Q: What does PET-MAD-S 1.6 (machine-learned potential) give for In3Ga3AlP7 (R3m, No. 160)?
A: The lowest optical phonon frequency at Γ (imaginary shown as negative) is 35.04 cm⁻¹, the mean κ_lat (T = 300 K) is 29.77 W/m-K, the lattice contribution to the thermal conductivity normal to the c axis at 300 K is 33.21 W/m-K, the c-axis lattice thermal conductivity at 300 K is 22.89 W/m-K and the isotopically pure lattice thermal conductivity κ_pure at 300 K, averaged over x, y and z is 30.29 W/m-K.

Q: What does rVV10 give for VCdBr4 (C2/m, No. 12)?
A: The lowest optical phonon frequency at Γ (imaginary shown as negative) is 57.44 cm⁻¹.

Q: What does PBEsol give for InLaAg2 (Fm-3m)?
A: The lowest optical phonon frequency at Γ (imaginary shown as negative) is 80.03 cm⁻¹.

Q: What does HSE06 give for YNbN2 (R-3m)?
A: The lowest optical phonon frequency at Γ (imaginary shown as negative) is 144.7 cm⁻¹.